First-principles data

When HfSi2 (space group P6222) is calculated with DFT-PBEsol, the formation energy is -0.60 eV per atom.
We ran DFT-PBEsol on Ni3PdGe4 (space group Cc) and found that its formation energy is -0.38 eV per atom.